DFT results

| formula | symmetry | case | measured | theory | remark | result |
|---|---|---|---|---|---|---|
| NaNbS₂ | P6₃/mmc, No. 194 | - | - | DFT-PBEsol | - | orientationally averaged effective hole mass (harmonic average) 0.648 m0 |
| In₂GaSb₃ | Cc, No. 9 | - | - | revPBE | doubtful: it includes the strain energy of another functional's geometry | formation energy from the elements -0.14 eV/atom |
| MgSiN₂ (magnesium silicon nitride) | R3m, No. 160 | - | - | DFT (LDA) | - | atomic volume 10.7 Å³ per atom |
| Ru₂CoSn | Pm3̄m, No. 221 | - | - | DFT-PBEsol | - | density 11.08 g/cc; average nearest-neighbor distance 2.591 angstrom; length of lattice vector a 6.107 angstrom |
| NiAg | Pm3̄m, No. 221 | - | - | rev-vdW-DF2 | - | total magnetic moment per atom 0.12 μB per atom |
| GaAl₅P₆ | Pmm2, No. 25 | - | - | DFT-PBEsol | - | wavenumber of the lowest-lying optical phonon at the Brillouin zone centre (negative if imaginary) 80.11 cm⁻¹; mean clamped-ion dielectric constant 8.688; direction-averaged n(0) 2.948 |
| TiPt₃Si₃Ge | Pm, No. 6 | uniaxial [010] strain of -1% | - | MACE-MPA-0 (machine-learned potential) | - | atomic volume 15.6 Å³ per atom |
| ZnSiN₂ (zinc silicon nitride) | P6̄m2, No. 187 | - | - | PBE+D3(BJ) | - | length of lattice vector a 3.141 angstrom; c 5.411 angstrom; density 4.362 g/cc; average nearest-neighbor distance 1.814 angstrom; distance from zinc to the closest atom in its first coordination shell 1.814 angstrom; distance from zinc to the furthest atom in its first coordination sphere 1.814 angstrom |
| InSc₂AlN₄ | P4̄m2, No. 115 | uniaxial [100] strain of -2.25% | - | GW (G0W0 from PBE) | - | theoretical Eg^dir 2.442 eV |
| CuNi | P6̄m2, No. 187 | constrained to the PdNi lattice | - | LDA (VWN) | - | Fermi-surface average of vF 2.697 10⁵ m/s; max. atomic spin moment ms 0.097 μ_B |
| ZrO₂ (zirconium dioxide) | P4₂/nmc, No. 137 | - | ZrO2 (tetragonal, P42/nmc): smallest direct gap 5.87 eV (film, nanostructure, 5 nm layers in Al2O3 nanolaminate, Al2O3 absorption subtracted, optical transmission and reflection) | RPBE | - | theoretical Eg^dir 4.221 eV |
| Mg₂CdZnO₄ | P4/mmm, No. 123 | - | - | DFT-r2SCAN | - | formation energy from the elements -2.09 eV/atom |